DFT results

We ran r2SCAN+rVV10//rev-vdW-DF2 on the reaction Mo((CH3)3CN)2(N(CH3)2)2* → Mo((CH3)3CN)2(CH3NCH2)(N(CH3)2)* + H* on Si-terminated tetragonal MoSi2(112) (remark: the same calculation in rev-vdW-DF2 missed its lab check; the surface itself rearranges; the barrier may be far too high, as the path may not begin at the reactant's lowest pose) and found that its activation barrier from the adsorbed reactant is 1.47 eV and its energy of the transition state relative to the gas-phase reactant is -1.99 eV.
When surface decomposition of SiCl<sub>2</sub>I<sub>2</sub>* to SiCl<sub>2</sub>I* + I* on the Si termination of Mo<sub>3</sub>Si(110) is calculated with optB88-vdW//rev-vdW-DF2 (remark: the same calculation in rev-vdW-DF2 missed its lab check; the barrier may be too low, as DFT didn't follow the whole path; the saddle is mainly another motion than the bond's breaking), the activation barrier from the adsorbed reactant is 0.29 eV and the energy of the transition state relative to the gas-phase reactant is -1.87 eV.
When Al(N(CH<sub>3</sub>)<sub>3</sub>)* → Al* + N(CH<sub>3</sub>)<sub>3</sub>* on Al-terminated RuAl(100) is calculated with rev-vdW-DF2 (remark: this method missed its lab check; only an estimate, as no saddle converged), the activation barrier from the adsorbed reactant is 0.20 eV.
We ran r2SCAN+rVV10//rev-vdW-DF2 on cyclo[C(C(C)(CH<sub>3</sub>))CHCHC(CH<sub>2</sub>)CHCH]_ad → cyclo[C(C(C)(CH<sub>3</sub>))CHCC(CH<sub>2</sub>)CHCH]_ad + H_ad on the (0001) surface of Ru (remark: the same calculation in rev-vdW-DF2 missed its lab check) and found that its activation barrier from the adsorbed reactant is 0.91 eV.
We ran RPBE//rev-vdW-DF2 on Al(CH<sub>3</sub>)Cl(ads) → AlCl(ads) + CH<sub>3</sub>(ads) on mixed-terminated (Al/Rh) RhAl(110) and found that its activation barrier from the adsorbed reactant is 0.50 eV.
We ran optB88-vdW//rev-vdW-DF2 on C<sub>2</sub>H<sub>4</sub>* decomposition to CH<sub>2</sub>CH* + H* on the Si termination of C49-TiSi<sub>2</sub>(021) in the a < c < b cell setting (remark: the same calculation in rev-vdW-DF2 missed its lab check) and found that its activation barrier from the adsorbed reactant is 0.91 eV and its energy of the transition state relative to the gas-phase reactant is -0.22 eV.
When the reaction iPr-amd* → CH3CH(CH2)NC(CH3)NCH(CH3)CH3* + H* on Al/Ni-terminated NiAl(110) (iPr-amd: N,N'-diisopropylacetamidinate) is calculated with rev-vdW-DF2 (remark: this method missed its lab check), the activation barrier from the adsorbed reactant is 1.20 eV.
We ran r2SCAN+rVV10//rev-vdW-DF2 on the reaction Ti(CH3CH(CH3)O)3(NH2)* → Ti(CH3CH(CH3)O)2(NH2)* + CH3CH(CH3)O* on N/Ti-terminated TiN(100) (remark: the same calculation in rev-vdW-DF2 missed its lab check) and found that its activation barrier from the adsorbed reactant is 1.82 eV.
When the reaction Si2Cl6* → 2 SiCl3* on Ni-terminated δ-Ni2Si(100) (axes b < a < c) is calculated with RPBE//rev-vdW-DF2 (remark: only an estimate, as no saddle converged; the reactant is unbound in this method, so this means little), the activation barrier from the adsorbed reactant is 0.57 eV.
We ran optB88-vdW//rev-vdW-DF2 on the bond scission of adsorbed SiBr<sub>2</sub>N(CH<sub>3</sub>)<sub>2</sub> that gives N(CH<sub>3</sub>)<sub>2</sub>* and SiBr<sub>2</sub>* on the Si-terminated (10-12) surface of NbSi<sub>2</sub> (remark: the same calculation in rev-vdW-DF2 missed its lab check) and found that its activation barrier from the adsorbed reactant is 0.51 eV.
We ran RPBE//rev-vdW-DF2 on the reaction Ti(CH<sub>3</sub>)Cl<sub>3</sub>* → TiCl<sub>3</sub>* + CH<sub>3</sub>* on Al-terminated γ-TiAl(110) and found that its activation barrier from the adsorbed reactant is 0.66 eV and its energy of the transition state relative to the gas-phase reactant is -0.48 eV.
We ran optB88-vdW//rev-vdW-DF2 on H transfer from Ir(acac)2* to the Ir(211) surface to give Ir(CH<sub>3</sub>C(O)CC(CH<sub>3</sub>)O)(acac)* + H* (acac: acetylacetonate) (remark: the same calculation in rev-vdW-DF2 missed its lab check) and found that its activation barrier from the adsorbed reactant is 0.82 eV.
When the reaction W(CH3C(CH2)(CH3)N)((CH3)3CN)(N(CH3)2)2* → W((CH3)3CN)(N(CH3)2)2* + CH3C(CH2)(CH3)N* on Si-terminated tetragonal WSi2(112) is calculated with RPBE//rev-vdW-DF2, the activation barrier from the adsorbed reactant is 1.84 eV.
When the elementary step CH<sub>2</sub>OH* + * → CHOH* + H* on Mo(111) is calculated with rev-vdW-DF2 (remark: this method missed its lab check), the activation barrier from the adsorbed reactant is 0.64 eV.
We ran rev-vdW-DF2 on the elementary step CH<sub>2</sub>NH<sub>2</sub>* + * → CH<sub>2</sub>NH* + H* on W(110) (remark: this method missed its lab check) and found that its activation barrier from the adsorbed reactant is 0.94 eV.
We ran rev-vdW-DF2 on the reaction (Cp)* → cyclo[CCHCHCHCH]* + H* on Ru/Si-terminated CsCl-type RuSi(110) (remark: this method missed its lab check; the barrier may be too low, as DFT didn't follow the whole path) and found that its activation barrier from the adsorbed reactant is 1.13 eV.